DFT results

Task: estimate the PBE result for GaAlAs2 (P3m1) (at 1 GPa).
Answer: mean electron effective mass 0.06 m_e

Q: What does PBE give for InScCdO4 (R3m) (-1.5% uniaxial strain along [0001])?
A: The mean electron effective mass is 0.24 m_e.

In the lab, unstrained SiC (alpha, wurtzite, P63mc) shows an electron mass of 0.6 m_e (300 K).
Q: What does PBEsol give for 33R-SiC (-3% uniaxial strain along [11-20])?
A: The mean electron effective mass is 0.47 m_e.

Task: estimate the PBEsol result for AlSc3Zn2O8 (R-3m).
Answer: mean electron effective mass 0.38 m_e

Q: What does PBEsol give for Zn3CdS4 (P3m1) (-2.4% uniaxial strain along [1-100])?
A: The mean electron effective mass is 0.16 m_e.

Task: estimate the mBJ result for Li2SnWO6 (R3).
Answer: mean electron effective mass 0.86 m_e

Task: estimate the MS2 result for NbTaLi2O6 (P4/m).
Answer: mean electron effective mass 0.46 m_e

Q: What does PBEsol give for BaK2GeO4 (C2) (on the lattice of K2PbGeO4)?
A: The mean electron effective mass is 0.41 m_e.

Task: estimate the LDA result for Mo4SeTe7 (P3m1) (remark: doubtful).
Answer: mean electron effective mass 0.52 m_e

Q: What does PBEsol+D3(BJ) give for Ga8PAs6Sb (Pmm2) (+1% biaxial strain in the (001) plane) (remark: doubtful: the gap is so narrow that the bands may be inverted)?
A: The mean electron effective mass is 0.02 m_e.

Q: What does PBEsol give for LaYAl2O6 (Imm2)?
A: The mean electron effective mass is 0.80 m_e.

Q: What does LDA give for Ga2BAl3N6 (P31m) (-2% biaxial strain in the (0001) plane)?
A: The mean electron effective mass is 0.33 m_e.